Calculated properties

[r²SCAN + a Boltzmann size-effect model] LuAlSi in Cmcm, (011) top surface, current along [100], single crystal with fully diffuse surfaces (remark: not checked against measurements; its bulk resistivity comes from a calculation that missed its lab check): thin-film resistivity at 295 K (5 nm thick) = 20.9 μΩ cm, thin-film resistivity at 295 K (10 nm thick) = 16.0 μΩ cm, thin-film resistivity at 295 K (20 nm thick) = 13.2 μΩ cm
[DFT-r2SCAN] a-In–Ga–Zn–O with cation ratio In:Ga:Zn = 1:4:1, Ga atom (bonded to 5 O; to 4 O without the defect; 3.27 Å from the defect) at interstitial H (charge -1; as H on metal; nearest metals Ga at 1.6 Å, Ga at 1.6 Å, Ga at 2.5 Å, Ga at 3.1 Å and Ga at 3.3 Å) (remark: such values missed their lab check; a learned potential made the glass; usually not the lowest form at this charge; includes a lasting rearrangement of the glass): quadrupole coupling C_Q of ⁷¹Ga = 14.5 MHz, field-gradient asymmetry η = 0.48
[PBE0-D3(BJ)//ωB97X-D3(BJ)] oxidative addition RhCl(CO)(g) + HF(g) → RhHClF(CO)(g) (remark: the same calculation in ωB97M-V missed its lab check on activation energies): activation enthalpy at 298 K (from separated reactants, singlet path) = 48.3 kJ/mol
[DFT-r2SCAN] a-In-Zn-O (cation ratio In:Zn = 1:2), Zn atom (bonded to 5 O; to 4 O without the defect; 3.07 Å from the defect) at an O vacancy holding one H (charge +1; as H on metal; the missing O was bonded to 1 In and 3 Zn; nearest metals Zn at 1.7 Å, Zn at 2.0 Å, Zn at 2.3 Å, In at 2.8 Å and In at 3.1 Å) (remark: not checked against measurements; a learned potential made the glass; includes a lasting rearrangement of the glass; without the cell's charged background, about 0.2 eV higher per unit of positive charge; with the core hole its sign may differ): initial-state Zn 1s binding-energy shift (relative to its element's mean in the defect-free film) = -0.32 eV, initial-state Zn 1s binding-energy shift (relative to the same atom without the defect) = -0.38 eV
[r²SCAN with a full core hole] amorphous InGaZnO4 (cooled at 270 K/ps), O atom (neighbours Zn at 1.98 Å (which has 4 O), Zn at 2.11 Å (3 O), In at 2.13 Å (6 O), In at 2.16 Å (5 O); 2.82 Å from the defect) at an O vacancy (charge 0; the missing O was bonded to 2 In and 1 Zn; nearest metals Zn at 1.7 Å, In at 1.8 Å, In at 2.3 Å, Ga at 3.2 Å and Ga at 3.2 Å) (remark: such values missed their lab check; a learned potential made the glass): shift of the onset of the O K-edge absorption (relative to the same atom without the defect) = -0.30 eV, shift of the centroid of the O K-edge absorption (relative to the same atom without the defect) = -0.01 eV
[DFT-PBEsol] α-cristobalite SiO2(101) with 4.9 single silanols per nm², band of the O-H stretch of weakly hydrogen-bonded OH bonded to Si (the higher in wavenumber of 2 such; 3 modes per cell) at the reacting site before the step O-HfCl3* + Me2NNH2 → O-HfCl2(NHNMe2)* + HCl (earlier: HfCl4 binds at O-H and loses Cl as HCl), 1.6 nm² cell: mean length of the stretching bonds = 0.978 Å
[DFT-r2SCAN] 4H-SiC, S–N complex (S_C–N_i), 4H polytype, charge -1, on the C site with 4 Si at 1.88 to 1.90 Å, atom: N with 4 Si at 1.76 to 1.82 Å, part of the defect: Bader charge of N (ground state) = -2.33 e
[DFT-r2SCAN] oxygen vacancy (V_O) in the vicinity of the HfSiO4/Si(001) interface, 2.7 Å into the amorphous HfSiO4 from interface 1, the upper (001) face of Si against HfSiO4, at a site bonded to 2 Hf + 1 Si, Fermi level at the VBM of Si, against O2 molecules (remark: one site in one model; includes a wider rearrangement of the stack; not converged with the cell's size; a lower structure may be missing; not checked against measurements): formation energy (charge +2) = 5.57 eV
[PBEsol on r²SCAN geometries] Ti2N in P42/mnm, tetragonal, Rh dissolved, rich limits set by the pure elements or spontaneous vacancies, ignoring other compounds (remark: the same calculation in r2SCAN missed its lab check): equilibrium activation energy of diffusion by Ti vacancies, from its most stable site (Ti-rich) = 5.85 eV, equilibrium activation energy of diffusion by Ti vacancies, from its most stable site (N-rich) = 3.64 eV
[DFT-HSE06] monoclinic HfO2, La replacing Hf (La_Hf), charge +2, spin 3/2, about C1 symmetry, nucleus: O with 1 O at 2.09 Å and 4 Hf at 2.20 to 2.45 Å, 8.04 Å from the atom with the most spin (remark: a lower, rearranged state exists): net p spin on the atom (in its PAW sphere) = 0.389 electrons
[DD-PBE0 on HSE06 geometries] wurtzite ZnO, Cu–S complex (Cu_Zn–S_O), charge +1, spin 1, about Cs symmetry, nucleus: Cu with 3 O at 1.88 to 1.90 Å and 1 S at 2.24 Å, part of the defect and with the most spin (remark: transition-metal guests' couplings missed their lab check; much of the isotropic part may be the PAW potential's error; the orbital term is left out, and may be large): isotropic ⁶³Cu hyperfine coupling a = -241 MHz
[HSE06 on r²SCAN+rVV10 geometries] bilayer of H-MoSTe (S-Mo-Te from the bottom) in AbA BaB stacking, sites lettered from the bottom, anions in capitals (remark: not checked against measurements; rough, as the gap is nearly or fully closed): valence band maximum relative to the vacuum above (at Γ) = -3.309 eV, share of the valence band maximum on layer 1 from the bottom = 98 %, share of the valence band maximum on layer 2 from the bottom = 2 %, conduction band minimum relative to the vacuum above (at K) = -3.232 eV, share of the conduction band minimum on layer 1 from the bottom = 0.00 %, share of the conduction band minimum on layer 2 from the bottom = 100 %
[HSE06 on r²SCAN+rVV10 geometries] antipolar orthorhombic (Pbca) HfO2 with Y on 6.25% of the cation sites and compensating vacancies on 1.56% of the O sites, clamped to the polar phase's (111) plane at -3% biaxial strain, in its own lowest orientation, one quasi-random Hf30Y2O63 cell (remark: not checked against measurements): energy relative to the polar Pca21 film = -10.3 meV per formula unit
[DFT-PBEsol] Ru72W18N10 in the amorphous state, melt-quenched (remark: a learned potential made the glass): shortest distance from N to the nearest N = 2.47 Å, shortest distance from N to the nearest W = 1.95 Å, shortest distance from N to the nearest Ru = 1.92 Å, shortest distance from W to the nearest W = 2.60 Å, shortest distance from W to the nearest Ru = 2.43 Å, shortest distance from Ru to the nearest Ru = 2.39 Å
[HSE06 on r²SCAN+rVV10 geometries] non-polar orthorhombic (Pbcn) HfO2 with Ce on 6.25% of the cation sites, clamped to the polar phase's (001) plane at +1% biaxial strain, in its own lowest orientation, one quasi-random Hf30Ce2O64 cell (remark: not checked against measurements): computed band gap (counting any defect levels) = 3.99 eV
[DFT-r2SCAN] Ta4N3 in I4/mmm, tetragonal, In replacing Ta (In_Ta), vacancy-ordered rock-salt structure, the lowest of the inequivalent sites (remark: not checked against measurements; the ideal crystal is unstable in this method): solution energy (against bulk In and bulk Ta) = 3.40 eV
[rev-vdW-DF2 on r²SCAN+rVV10 geometries] Cd single atom + V_S(top) + V_S(bottom), nearest pair, in free-standing 1T-PtS2 monolayer (remark: not checked against measurements; the empty opening is metastable; assumes that the spin changes freely): barrier to pass through the sheet from where it lands = 1.19 eV, barrier to pass through the sheet from its deepest site = 1.35 eV
[PBE0-D3(BJ)/SMD//B3LYP-D4] Ge–Ge bond cleavage in Ge(GeH3)2(OH)-GeH3 (Ge cluster model) by H2O, assisted by H3PO4, in aqueous solution, 3 further explicit waters, etchant at 1 mol/L, direct path with no adduct (remark: this method missed its lab check; the change with temperature is unreliable; ωB97M-V's barriers for Ge and SiGe are far above those from measured etch rates): log10 of the Eyring rate per bond in s⁻¹ (80 °C, 1 mol/L of etchant) = -9.6, log10 of the Eyring rate per bond in s⁻¹ (160 °C, 1 mol/L of etchant) = -7.3
[transition-state theory with Eckart tunneling on PBE0-D3(BJ)//ωB97X-D3(BJ)] gas-phase formation of Mo(NH2)2F4 and HF from Mo(NH2)F5 and NH3 by protonolysis (remark: the same calculation in ωB97M-V missed its lab check on rates): log10 of the rate constant in cm³ molecule⁻¹ s⁻¹ (100 °C, high-pressure limit) = -19.9, log10 of the rate constant in cm³ molecule⁻¹ s⁻¹ (200 °C, high-pressure limit) = -18.7, log10 of the rate constant in cm³ molecule⁻¹ s⁻¹ (300 °C, high-pressure limit) = -17.8, log10 of the rate constant in cm³ molecule⁻¹ s⁻¹ (400 °C, high-pressure limit) = -17.2
[harmonic transition-state theory on optB88-vdW//rev-vdW-DF2] reaction AlI* + H* → Al* + HI* on Al/Cu-terminated η2-CuAl(001) (axes b < c < a) (remark: the same calculation in rev-vdW-DF2 missed its lab check on barriers; the path's real top is probably higher; probably too high; only an estimate, as no saddle converged): log10 of the forward rate constant in s⁻¹ (200 °C, per site at unit coverages) = -4.2, log10 of the forward rate constant in s⁻¹ (300 °C, per site at unit coverages) = -1.0, log10 of the forward rate constant in s⁻¹ (400 °C, per site at unit coverages) = 1.3, log10 of the backward rate constant in s⁻¹ (300 °C, per site at unit coverages) = 13.1
[G0W0@ωB97X-D3(BJ)//ωB97X-D3(BJ)] gaseous GeCl2(PH3), name: dichloro(phosphine)germanium (remark: not checked against measurements): binding energy of occupied level 9 (counted from the highest, with levels of like energy grouped) = 22.4 eV, binding energy of occupied level 10 (counted from the highest, with levels of like energy grouped) = 23.9 eV, binding energy of occupied level 11 (counted from the highest, with levels of like energy grouped) = 24.6 eV
[RPBE//rev-vdW-DF2] Al(CH3CH(CH2)CH3)I2 adsorbed on Al/Cu-terminated θ-CuAl2(101) (remark: the same calculation in rev-vdW-DF2 missed its lab check; some starts fell apart, so it may be short-lived): adsorption energy (negative if bound) = -0.66 eV, formation energy (against Al(s), CH4(g), HI(g) and H2(g)) = 0.58 eV
[harmonic transition-state theory on r²SCAN+rVV10//rev-vdW-DF2] Mo(acac)3* → Mo(acac)2* + acac* on CH3-modified Mo(110) (CH3 coverage 4.6 nm⁻²), 1.75 nm² cell, acac: acetylacetonate (remark: the same calculation in rev-vdW-DF2 missed its lab check on clean surfaces' barriers; may be too fast, as any rise to the separated fragments isn't counted): log10 of the forward rate constant in s⁻¹ (200 °C) = -3.2, log10 of the forward rate constant in s⁻¹ (300 °C) = -0.4, log10 of the forward rate constant in s⁻¹ (400 °C) = 1.6
[binary-encounter-Bethe (BEB) theory on G0W0 levels//ωB97X-D3(BJ)] gaseous MnF, name: manganese monofluoride (remark: not checked against measurements): total electron-impact ionization cross section at 70 eV = 5.02 Å², total electron-impact ionization cross section at 100 eV = 5.14 Å², total electron-impact ionization cross section at 200 eV = 4.57 Å², total electron-impact ionization cross section at 500 eV = 3.03 Å², total electron-impact ionization cross section at 1000 eV = 1.94 Å²